First-principles data

With harmonic transition-state theory on optB88-vdW//rev-vdW-DF2, we obtain for the elementary step *Co(tmeda)Cl2 + *AlI2 → *Co(tmeda)Cl + *AlClI2 on CoAl(110) (Al/Co-terminated) (tmeda: tetramethylethylenediamine) (remark: the same calculation in rev-vdW-DF2 missed its lab check on barriers; an adsorbate has partly split; the barrier may be far too high, as the path may not begin at the reactant's lowest pose; further bonds break past the saddle) a 300 °C reverse rate constant per site at unit coverages, log10(k/s⁻¹) of -4.4. With harmonic transition-state theory on optB88-vdW//rev-vdW-DF2, we obtain for the reaction HI* + Cl* → HCl* + I* on Ru(0001) precovered with 7.9 Cl per nm² (1.02 nm² cell) (remark: the same calculation in rev-vdW-DF2 missed its lab check on clean surfaces' barriers; the barrier may be too high, as the path starts above the reactants' lowest state) a 300 °C reverse rate constant per site at unit coverages, log10(k/s⁻¹) of -0.9. With harmonic transition-state theory on optB88-vdW//rev-vdW-DF2, we obtain for RhH(PF3)2(ads) → Rh(PF3)2(ads) + H(ads) on the Rh(111) surface (remark: the same calculation in rev-vdW-DF2 missed its lab check on barriers) a 300 °C reverse rate constant per site at unit coverages, log10(k/s⁻¹) of 12.5. Calculations on dissociation of adsorbed CO into adsorbed C and O atoms on the Co/Si-terminated CoSi(100) surface with harmonic transition-state theory on optB88-vdW//rev-vdW-DF2 (remark: the same calculation in rev-vdW-DF2 missed its lab check on barriers; the surface itself rearranges) yield a 300 °C reverse rate constant per site at unit coverages, log10(k/s⁻¹) of 0.9.